DFT results

An In atom (with a share of the trapped electrons; neighbours O at 2.09, 2.18, 2.28 and 2.44 Å; nearest metal Zn at 2.54 Å; 4.86 Å from the defect) at an O vacancy holding one H (charge -1; as H on metal; the missing O was bonded to 1 Ga and 3 Zn; nearest metals Zn at 1.8 Å, Zn at 1.9 Å, Zn at 2.0 Å, Ga at 3.0 Å and In at 3.3 Å) in amorphous form of InGaZnO$_{4}$ was studied in r²SCAN (remark: such values missed their lab check, which had only other elements; a learned potential made the glass; it may ionize in a larger cell; metals trap two of the electrons, and in HSE06 such forms are almost never as stable as charge +1), where its nuclear quadrupole interaction constant C_Q(¹¹⁵In) equals -295 MHz and its quadrupole asymmetry parameter η equals 0.81.